DFT results

| Crystal | Space group | Theory | Result |
|---|---|---|---|
| Cs2Ag3Br5 | No. 12 | r²SCAN+rVV10 | electron density-of-states effective mass 0.37 mₑ; conduction-band effective DOS at 300 K 5.7e+18 cm^-3; energy separation to the next conduction band 1.57 eV; mh* 1.9 mₑ; mdh* 6.1 mₑ; effective density of states in the valence band at 300 K 3.7e+20 cm^-3 |
| Rb2Mn2InCl7 | No. 139 | r²SCAN+U+rVV10 | electron density-of-states effective mass 1.1 mₑ; conduction-band effective DOS at 300 K 3e+19 cm^-3; ΔE to next CB (same spin) 0.08 eV; mh* 2.3 mₑ; mdh* 4.7 mₑ; effective density of states in the valence band at 300 K 2.6e+20 cm^-3 |
| GdCuS2 | P21/c | r2SCAN | electron density-of-states effective mass 0.74 mₑ; conduction-band effective DOS at 300 K 1.6e+19 cm^-3; ΔE to next CB (same spin) 0.33 eV; mh* 0.72 mₑ; mdh* 0.95 mₑ; effective density of states in the valence band at 300 K 2.3e+19 cm^-3 |
| K4PtAs2 | R-3m | r²SCAN+rVV10 | electron density-of-states effective mass 1.6 mₑ; conduction-band effective DOS at 300 K 5e+19 cm^-3; ΔE to next CB (same spin) 0.25 eV; mh* 2.7 mₑ; mdh* 4.6 mₑ; effective density of states in the valence band at 300 K 2.5e+20 cm^-3 |
| Rb2HfIBr5 | I4mm | r²SCAN+rVV10 | electron density-of-states effective mass 5.5 mₑ; conduction-band effective DOS at 300 K 3.2e+20 cm^-3; energy separation to the next conduction band 0.00 eV; mh* 1.1 mₑ; mdh* 2.6 mₑ; effective density of states in the valence band at 300 K 1.1e+20 cm^-3 |
| FrCuPuS3 | No. 63 | r²SCAN+rVV10 | electron density-of-states effective mass 6.3 mₑ; conduction-band effective DOS at 300 K 3.9e+20 cm^-3; ΔE to next CB (same spin) 0.00 eV; energy distance to the bottom of the conduction band of opposite spin 1.32 eV; mh* 2.4 mₑ; mdh* 2.5 mₑ |
| WMoTe3Se | No. 187 | r²SCAN+rVV10 | electron density-of-states effective mass 0.94 mₑ; conduction-band effective DOS at 300 K 2.3e+19 cm^-3; energy separation to the next conduction band 0.71 eV; mh* 0.85 mₑ; mdh* 1.3 mₑ; effective density of states in the valence band at 300 K 3.8e+19 cm^-3 |
| Rb4IO5 | I4 | r2SCAN | electron density-of-states effective mass 3.8 mₑ; conduction-band effective DOS at 300 K 1.9e+20 cm^-3; ΔE to next CB (same spin) 2.86 eV; mh* 26 mₑ; mdh* 18 mₑ; effective density of states in the valence band at 300 K 1.9e+21 cm^-3 |
| Ca2HfSnO6 | P21/c | r2SCAN | electron density-of-states effective mass 0.76 mₑ; conduction-band effective DOS at 300 K 1.7e+19 cm^-3; energy separation to the next conduction band 0.04 eV; mh* 4.1 mₑ; mdh* 11 mₑ; effective density of states in the valence band at 300 K 9.1e+20 cm^-3 |
| LiAgGa2Te4 | No. 82 | r²SCAN+rVV10 | electron density-of-states effective mass 0.17 mₑ; conduction-band effective DOS at 300 K 1.8e+18 cm^-3; energy separation to the next conduction band 0.77 eV; mh* 0.58 mₑ; mdh* 0.64 mₑ; effective density of states in the valence band at 300 K 1.3e+19 cm^-3 |
| Li3MnV(PO4)2F2 | No. 2 | r²SCAN+U | electron density-of-states effective mass 9.0 mₑ; conduction-band effective DOS at 300 K 6.7e+20 cm^-3; ΔE to next CB (same spin) 1.29 eV; mh* 19 mₑ; mdh* 17 mₑ; effective density of states in the valence band at 300 K 1.8e+21 cm^-3 |
| Cs3Br2F | No. 63 | r²SCAN+rVV10 | electron density-of-states effective mass 0.46 mₑ; conduction-band effective DOS at 300 K 7.8e+18 cm^-3; energy separation to the next conduction band 0.83 eV; mh* 2.1 mₑ; mdh* 4.9 mₑ; effective density of states in the valence band at 300 K 2.7e+20 cm^-3 |